DFT results

| Formula | Symmetry | Case | Theory | Result |
|---|---|---|---|---|
| La<sub>4</sub>PSe<sub>3</sub> | I4/mmm | +0.75% biaxial strain parallel to (001) | r2SCAN | lattice parameter a 6.139 angstrom; c 12.17 angstrom; density ρ 5.961 g/cm^3; average distance from each atom to its closest neighbor 3.004 angstrom; distance from selenium to the closest atom in its first coordination shell 3.043 angstrom; distance from selenium to the furthest atom in its first coordination sphere 3.156 angstrom |
| W<sub>5</sub>V<sub>2</sub> | C2/m | - | r2SCAN | lattice parameter a 9.858 angstrom; b-axis lattice constant 3.118 angstrom; c 6.968 angstrom; density ρ 15.99 g/cm^3; average distance from each atom to its closest neighbor 2.688 angstrom; conventional-cell β 98.08 degrees |
| Sn<sub>6</sub>Ge<sub>5</sub>Si | P3m1 | -2.4% biaxial strain parallel to (0001) | r2SCAN | lattice parameter a 4.198 angstrom; c 21.69 angstrom; density ρ 5.537 g/cm^3; average distance from each atom to its closest neighbor 2.590 angstrom; distance from germanium to the closest atom in its first coordination shell 2.488 angstrom; distance from germanium to the furthest atom in its first coordination sphere 2.652 angstrom |
| ordered GeTe<sub>0.5</sub>S<sub>1.5</sub> | C2 | uniaxial strain ∥ [010]: -0.5% | HSE06 | lattice parameter a 10.78 angstrom; b-axis lattice constant 5.759 angstrom; c 6.149 angstrom; density ρ 3.700 g/cm^3; average distance from each atom to its closest neighbor 2.287 angstrom; distance from germanium to the closest atom in its first coordination shell 2.231 angstrom |